AM05 run on orthorhombic Cs2Te3 [No. 36], uniaxial strain ∥ [100]: +1% finished: orientationally averaged effective hole mass (harmonic average) = 1.181 mₑ
r²SCAN+rVV10 run on trigonal TiV2S6 [No. 162] finished: electronic density of states near the Fermi level (within about 0.2 eV) = 0.352 states/eV per atom, spin polarization near the Fermi level = 87.14 %, largest single-site spin moment (m_max) = 1.136 μB
DFT-r2SCAN run on trigonal lithium hexafluorohafnate [No. 162], at p = 9 GPa finished: static dielectric constant = 8
rVV10 run on monoclinic ZrTiVTe6 [No. 8] (remark: not the ground state) finished: electronic density of states near the Fermi level (within about 0.2 eV) = 0.614 states/eV per atom, spin polarization near the Fermi level = 53.80 %, largest single-site spin moment (m_max) = 1.565 μB
LDA+SOC run on trigonal Sc2CF2 [No. 164] (remark: doubtful) finished: orientationally averaged effective hole mass (harmonic average) = 1.041 mₑ
DFT-r2SCAN run on trigonal SrCu2GeS4 [No. 154], uniaxial strain ∥ [11-20]: +4.5% finished: calculated direct gap Eg,dir = 1.360 eV
MACE-MPA-0 (machine-learned potential) run on tetragonal NaCa2GaO4 [No. 121] (remark: doubtful: it relaxed to a cell whose proportions differ from the given one's by over 8%) finished: volume per atom = 16 Å³/atom
r²SCAN-L run on orthorhombic Fe3Pt2PdNi6 [No. 25], at p = 5 GPa finished: total magnetic moment per atom = 1.2 μB/atom
DFT-HSE06 run on rhombohedral MgCu4P2 [No. 166] finished: calculated E_gap = 0.0 eV
SevenNet-l3i5 (machine-learned potential) run on Mn2Pt5Co [P3m1] finished: minimum optical phonon frequency ω_min at the Γ point (imaginary modes negative) = 23.86 cm-1
PET-OMAD-S (machine-learned potential) run on monoclinic Al7P6Sb [No. 8] finished: volume per atom = 21 Å³/atom
MS1 run on tetragonal Ta4N5 [No. 87], (100) plane strained biaxially by -2% finished: electronic density of states near the Fermi level (within about 0.2 eV) = 0.170 states/eV per atom
DFT-HSE06 run on tetragonal lithium barium orthosilicate [No. 121] (remark: doubtful) finished: orientationally averaged effective hole mass (harmonic average) = 1.179 mₑ
rev-vdW-DF2 run on rhombohedral InBi2Te4 [No. 166], 20% unlike-species pairs, R-3m ordering finished: electronic density of states near the Fermi level (within about 0.4 eV) = 0.329 states/eV per atom, total energy minus that of the R-3m configuration in which 40% of pairs are unlike = 23.38 meV atom⁻¹
MGGAC run on Ga4B4As6BiSb [Pm] finished: calculated E_gap = 0.7 eV
DFT-r2SCAN run on trigonal CoNiV2Sb4 [No. 164] finished: lattice parameter along the a axis = 3.753 Å, lattice constant c = 11.93 Å, ρ = 8.060 g/cc, average nearest-neighbor distance = 2.585 Å, shortest center-to-vertex distance in the Ni coordination polyhedron = 2.564 Å, distance from Ni to its farthest first-shell neighbor = 2.564 Å